Computed values

Within LDA (VWN), HgZn5S6 [P3m1] is found to have an electron effective mass m* of 0.14 m_0. LaO [Fm-3m] was studied in LDA, where its density of states within about 0.2 eV of the Fermi energy equals 0.502 states/eV per atom and its average vF equals 6.969 10⁵ m/s. W3GeSi5 [Cm] was studied in PBE, where its minimum distance from Si to its nearest neighbors equals 2.599 Å and its longest Si–X distance (X = first-shell neighbor) equals 2.692 Å. WN2 [P-6m2] (+1% axial strain in the [1-100] direction) was studied in PBE, where its ε(0) equals 14. ordered W0.25Mo0.75S2 [Pmm2] was studied in r2SCAN+D3(BJ), where its mean atomic volume equals 18 Å3/atom. Within PBE, Ti2CS [P6_3/mmc] (remark: doubtful: it includes the strain energy of another functional's geometry) is found to have a ΔEf of -1.3 eV atom⁻¹. La2ScAlO6 [P4/mmm] (at 6 GPa) was studied in r²SCAN, where its electron effective mass m* equals 0.58 m_0. GaBP2 [R3m] was studied in r²SCAN, where its lattice parameter a equals 3.527 Å, its cell parameter along the c axis equals 17.61 Å, its ρ_calc equals 3.741 g cm⁻³, its mean distance to the closest neighbouring atom equals 2.075 Å, its minimum distance from Ga to its nearest neighbors equals 2.251 Å and its longest Ga–X distance (X = first-shell neighbor) equals 2.337 Å. PbGe11 [P3m1] was studied in r²SCAN, where its bulk modulus equals 64 GPa. Li2Fe3TeO8 [P63mc] was studied in PBEsol, where its net spin moment equals 0.9 μB per atom. ordered EuIn0.5Al1.5 [R-3m] was studied in MACE-MPA-0 (machine-learned potential), where its arithmetic mean of the Voigt and Reuss shear moduli equals 43.62 GPa, its Hill-averaged Young's modulus equals 99.33 GPa, its elastic stiffness c11 equals 102.5 GPa, its elastic stiffness c12 equals 17.29 GPa, its elastic stiffness c13 equals 18.53 GPa and its elastic stiffness c33 equals 98.71 GPa. Within r²SCAN, novgorodovaite (CaCH2O3Cl) (-1% biaxial strain parallel to (001)) (remark: doubtful) is found to have a directionally averaged hole effective mass (harmonic mean) of 2.743 m_0.